First-principles data

Calculations on RbAlHf2S6 in P4/mmm with PBE yield an enthalpy of formation of -1.18 eV per atom.